- Ti₄CN₃ [C2/m], biaxially strained by -1% in the (010) plane: GFN1-xTB (tight binding) mean atomic volume 9.3 Å3/atom
- Se₃Cl₂ [P2₁/c], -2.4% strain applied along the [100] axis: PBE+D3(BJ) (remark: doubtful) orientationally averaged effective hole mass (harmonic average) 1.784 m0
- Al₄N₂PAs [Pm]: PBEsol ΔEf -0.62 eV/atom
- tungsten diselenide, two-dimensional (2D) nanosheet: PBE IP 5.11 eV
- V₄GaS₈ [F-43m]: PET-OMat-S (machine-learned potential) ΔEf -0.92 eV/atom
- gallium telluride, two-dimensional (2D) nanosheet: PBE CBM depth below vacuum 3.88 eV
- Hf3TiN4 [Cmmm], -2% biaxial strain in the (100) plane: PBE near-Fermi-level density of states (DOS, window half-width ≈ 0.2 eV) 0.355 states/eV per atom, E_strain 15.64 meV atom⁻¹, mean biaxial stress (tension positive) -11.28 GPa
- InAl2P3 [Cm]: HSE06@PBE calculated energy gap 2.51 eV
- Hf2Nb2CrN5 [R3m], -3% biaxial strain in the (0001) plane: PBEsol magnetic moment per atom 0.20 μB per atom
- TaV3C4 [P-6m2], on the lattice of TaNb3C4: revPBE near-Fermi-level density of states (DOS, window half-width ≈ 0.2 eV) 0.749 states/eV per atom
- germanium diselenide, two-dimensional (2D) nanosheet: PBE calculated minimum direct energy gap 0.813 eV
- Ti12In2TlSn [P-6m2], +2.25% uniaxial strain along [0001], other dimensions held: PBEsol nearest-neighbor distance averaged over all atoms 2.898 angstrom, minimum first-shell distance around Sn 2.920 angstrom, longest Sn–X distance (X = first-shell neighbor) 2.940 angstrom